compound  symmetry  functional  result
Ti9N  C2/m  r2SCAN  magnetic moment per atom 0.00 Bohr magnetons per atom
GaNiMn  I4mm  r2SCAN  maximum on-site magnetic moment 3.78 μB; saturation magnetization 1.29 T; spin polarization ratio at the Fermi energy (absolute value) 13 %; energy of the lowest non-ferromagnetic order relative to the ferromagnetic state 8 meV per magnetic atom
AgRbF4  I4/mcm  r2SCAN  enthalpy of formation -1.92 eV atom⁻¹
RuInO3  Pnma  r2SCAN  cell volume per atom 11.1 A^3/atom
Ag2Ba2Te3  R-3m  r2SCAN  density ρ 5.93 g/cm3; atomization energy per atom 3.62 eV atom⁻¹
MnGa3O6  P-1  r2SCAN+U  cell volume per atom 10.8 A^3/atom
MnCa2O3  R3m  r2SCAN  cell volume per atom 13.7 A^3/atom
GaCoB  Pmma  r2SCAN  enthalpy of formation -0.13 eV atom⁻¹